Ge2 Mg3 [P4/mbm] | TM | mean density of states in a window of roughly ±0.4 eV centred on E_F: 0.298 states/eV per atom
Al1 Sn1 Ti2 [P4/mmm], Hf_Ti, 1 in 16 | OFR2 | mean density of states in a window of roughly ±0.4 eV centred on E_F: 0.718 states/eV per atom
Cr4 Se8 Ti1 [P-3m1] | HSE06 | mean density of states in a window of roughly ±0.4 eV centred on E_F: 0.105 states/eV per atom | spin polarization P close to the Fermi level: 65.36 % | largest on-site spin moment: 3.220 Bohr magnetons
In9 La1 Y2 [P4/mmm] | PBEsol | mean density of states in a window of roughly ±0.4 eV centred on E_F: 0.440 states/eV per atom
Ca3 O14 Sr3 V4 [Cmmm] | r²SCAN | mean density of states in a window of roughly ±0.4 eV centred on E_F: 0.305 states/eV per atom
ZrTiTe4 [P2/m], neutral N interstitial, 48-atom cell | rVV10 | mean density of states in a window of roughly ±0.4 eV centred on E_F: 0.426 states/eV per atom
Mg1 Pt4 Sc5 [P4/mmm] | vdW-DF2 | mean density of states in a window of roughly ±0.4 eV centred on E_F: 0.812 states/eV per atom
Ag1 In3 Ti4 [Fmmm], Al_In (next to 4 Ag and 8 Ti), 1 in 12 | r²SCAN | mean density of states in a window of roughly ±0.4 eV centred on E_F: 0.962 states/eV per atom
InAl5 [P4/mmm], neutral In-on-Al antisite (site 3 of 3), 54-atom cell | r2SCAN+D3(BJ)-ATM (remark: doubtful) | mean density of states in a window of roughly ±0.4 eV centred on E_F: 0.365 states/eV per atom
Au2 Ba6 Pt1 Zn1 [R3], neutral V_Au (next to 1 Zn), 30-atom cell | HSE06 | mean density of states in a window of roughly ±0.4 eV centred on E_F: 0.684 states/eV per atom
MoCrC2 [P-3m1] | HSE06 | mean density of states in a window of roughly ±0.4 eV centred on E_F: 0.339 states/eV per atom
Co1 Ni2 [Immm], neutral Ni_Co, 27-atom cell | r²SCAN | mean density of states in a window of roughly ±0.4 eV centred on E_F: 0.921 states/eV per atom | spin polarization P close to the Fermi level: -70.16 % | net μ_spin per cell: 28.7 Bohr magnetons | largest on-site spin moment: 2.041 Bohr magnetons
ScIn2Hf4N7 [C2/m], Pb substituting for In, 1 in 4 | LDA | mean density of states in a window of roughly ±0.4 eV centred on E_F: 0.191 states/eV per atom
Ba1 Cu1 Sn1 [P4/nmm], Zr_Ba, 1 in 8 | r²SCAN | mean density of states in a window of roughly ±0.4 eV centred on E_F: 0.536 states/eV per atom
HfWTi2O8 [C222], neutral Ti vacancy, 36-atom cell | r²SCAN | mean density of states in a window of roughly ±0.4 eV centred on E_F: 0.197 states/eV per atom | spin polarization P close to the Fermi level: 43.55 % | net μ_spin per cell: 1.83 Bohr magnetons | largest on-site spin moment: 0.420 Bohr magnetons
Al1 Co1 [P3m1], Cu_Co (site 2 of 4), 25% Cu | PBEsol | mean density of states in a window of roughly ±0.4 eV centred on E_F: 0.855 states/eV per atom | spin polarization P close to the Fermi level: -37.53 % | largest on-site spin moment: 1.213 Bohr magnetons
B1 Fe1 Y1 [P4/nmm], neutral Y_Fe, 24-atom cell | HISS | mean density of states in a window of roughly ±0.4 eV centred on E_F: 0.345 states/eV per atom | spin polarization P close to the Fermi level: 6.90 % | net μ_spin per cell: 13.76 Bohr magnetons | largest on-site spin moment: 2.755 Bohr magnetons
Hf1 N1 Zr4 [P-1] | r²SCAN | mean density of states in a window of roughly ±0.4 eV centred on E_F: 0.766 states/eV per atom
Ir2 Ru3 [P-6m2], Au_Ir (site 1 of 2), 6.25% Au | MS-PBEl | mean density of states in a window of roughly ±0.4 eV centred on E_F: 0.874 states/eV per atom
SrY3In4 [P4/mmm], neutral In vacancy, 32-atom cell | optB88-vdW | mean density of states in a window of roughly ±0.4 eV centred on E_F: 0.681 states/eV per atom
α-Sn [Fd-3m] | HSE06 | mean density of states in a window of roughly ±0.4 eV centred on E_F: 0.037 states/eV per atom
Au1 Ba1 Ge2 In1 [I4mm], Ga_Ge, 1 in 10 | HSE06 | mean density of states in a window of roughly ±0.4 eV centred on E_F: 0.325 states/eV per atom
Ti2Te3 [R-3] | r2SCAN+SOC | mean density of states in a window of roughly ±0.4 eV centred on E_F: 0.739 states/eV per atom
Cr2 Ta1 [Fd-3m] | LDA (VWN) | mean density of states in a window of roughly ±0.4 eV centred on E_F: 1.088 states/eV per atom
Sc8C3O [R-3m], neutral O vacancy, 48-atom cell | r²SCAN | mean density of states in a window of roughly ±0.4 eV centred on E_F: 0.644 states/eV per atom
Mo2 Nb1 Se2 Te4 [P3m1] | rVV10 | mean density of states in a window of roughly ±0.4 eV centred on E_F: 0.538 states/eV per atom
LaYP2 [P4/mmm], neutral P vacancy (next to 2 La and 4 Y), 32-atom cell | r²SCAN | mean density of states in a window of roughly ±0.4 eV centred on E_F: 0.241 states/eV per atom
Au4 Li3 [Immm] | LDA | mean density of states in a window of roughly ±0.4 eV centred on E_F: 0.250 states/eV per atom
B1 Ga1 P1 Sb1 [Cm], Se_P (next to 1 B), 1 in 6 | HSE06 | mean density of states in a window of roughly ±0.4 eV centred on E_F: 0.155 states/eV per atom
Ti2TaSb [P42/mmc] | r2SCAN+SOC | mean density of states in a window of roughly ±0.4 eV centred on E_F: 1.203 states/eV per atom
Cr1 Mg6 Ni1 O8 [P4/mmm], neutral V_Mg (site 2 of 3), 32-atom cell | r²SCAN | mean density of states in a window of roughly ±0.4 eV centred on E_F: 0.005 states/eV per atom | net μ_spin per cell: 10 Bohr magnetons | largest on-site spin moment: 2.615 Bohr magnetons
Ba3 O9 Ta2 Zr1 [P4/mmm], Cl_O (site 2 of 4), 1 in 18 | HSE06 | mean density of states in a window of roughly ±0.4 eV centred on E_F: 0.168 states/eV per atom